Simulation summary

Calculations on GeHfO3 (space group Pm-3m) with PBE yield a volume of 13.7 Å^3/atom.
Calculations on LaAgO3 (space group Pm-3m) with revPBE (remark: doubtful) yield an electronic density of states near the Fermi level (within about 0.2 eV) of 0.189 states/eV per atom.
With PBEsol, we obtain for ordered In₀.₅Ga₀.₅P₀.₅Sb₀.₅ (space group Pmm2) an elastic Debye temperature θD of 266.0 K.
Calculations on ordered Mg₀.₂₅Zn₀.₇₅O (space group Amm2) with PBEsol yield a maximum distance from Mg to its first-shell neighbors of 1.994 Å.
With MACE-MPA-0 (machine-learned potential), we obtain for B3Al3P5As (space group Pmm2) a volume of 16.2 Å^3/atom.
With BLYP, we obtain for ordered Sn₀.₅Si₀.₅O₂ (space group P3̄m1) (remark: doubtful: it includes the strain energy of another functional's geometry) a heat of formation of -1.60 eV per atom.
With LDA, we obtain for an atomically thin sheet of GST124 (GeSb₂Te₄) a theoretical bandgap energy of 0.30 eV.
With LDA, we obtain for SnTiTe₄ (space group P3̄m1) (pressure: 3 GPa) a volume of 25.6 Å^3/atom.